{"formula": "C4H3Cl2NS", "sg": "P21/c", "case": "at 1.5 GPa", "xc": "TASK", "hole mass (harmonic mean over directions) [m_e]": 2.231}
{"formula": "TaNa2CsTeSe3", "sg": "Cm", "xc": "HLE17", "hole mass (harmonic mean over directions) [m_e]": 1.380}
{"formula": "Sr2GeO2S2", "sg": "C2/m", "xc": "DFT (PBEsol)", "remark": "doubtful", "hole mass (harmonic mean over directions) [m_e]": 1.105}
{"formula": "In7Te10", "sg": "R32", "case": "at a pressure of 3 GPa", "xc": "DFT (r2SCAN)", "hole mass (harmonic mean over directions) [m_e]": 1.668}
{"formula": "cubic barium zirconate", "sg": "Pm-3m", "case": "(110) biaxial strain, ε∥ = -3%, ε⊥ = 0", "xc": "DFT (r2SCAN)", "hole mass (harmonic mean over directions) [m_e]": 1.261, "energy relative to the unstrained cell [meV/atom]": 35.52, "mean in-plane stress, positive in tension [GPa]": -13.71}
{"formula": "C5H4F2OS2", "sg": "C2/c", "xc": "r2SCAN+D3(BJ)", "remark": "doubtful", "hole mass (harmonic mean over directions) [m_e]": 3.771}
{"formula": "SnAg2Cl6", "sg": "R-3", "xc": "r2SCAN+D3(BJ)", "remark": "doubtful", "hole mass (harmonic mean over directions) [m_e]": 2.267}
{"formula": "In2Sc2P3F3", "sg": "C2", "xc": "DFT (PBEsol)", "hole mass (harmonic mean over directions) [m_e]": 1.244}
{"formula": "MgZn5S4Se2", "sg": "P3m1", "case": "at 1 GPa", "xc": "DFT (r2SCAN)", "hole mass (harmonic mean over directions) [m_e]": 0.458}
{"formula": "BaCaTiSe4", "sg": "P21/m", "xc": "DFT (r2SCAN)", "remark": "doubtful", "hole mass (harmonic mean over directions) [m_e]": 1.209}
{"formula": "TlAgBr2Cl2", "sg": "Cm", "xc": "DFT (r2SCAN)", "remark": "doubtful", "hole mass (harmonic mean over directions) [m_e]": 1.561}
{"formula": "SrCaPd2O6", "sg": "Amm2", "case": "-2.4% uniaxial strain along [010]", "xc": "DFT (r2SCAN)", "hole mass (harmonic mean over directions) [m_e]": 2.115, "energy relative to the unstrained cell [meV/atom]": 6.322, "uniaxial stress, positive in tension [GPa]": -6.910}
{"formula": "C5H11NO2", "sg": "P21/c", "case": "at a pressure of 4 GPa", "xc": "r2SCAN+D3(BJ)", "remark": "doubtful", "hole mass (harmonic mean over directions) [m_e]": 3.252}
{"formula": "NaYGe2S4", "sg": "P2/m", "xc": "DFT (r2SCAN)", "hole mass (harmonic mean over directions) [m_e]": 0.530}
{"formula": "Ag3P", "sg": "Pm-3m", "xc": "TASK", "hole mass (harmonic mean over directions) [m_e]": 0.599}
{"formula": "ordered Cd0.75Mg0.25S0.25Se0.75", "sg": "P3m1", "xc": "DFT (PBEsol)", "hole mass (harmonic mean over directions) [m_e]": 0.266, "shear modulus (Hill average) [GPa]": 15.27, "Young's modulus (Hill average) [GPa]": 41.76, "elastic constant C11 [GPa]": 74.37, "elastic constant C12 [GPa]": 44.91}